First-principles data

- TaNbCN (P3m1), 2 + 2 superlattice: DFT-LDA density of states within about 0.4 eV of the Fermi energy 0.494 states/eV per atom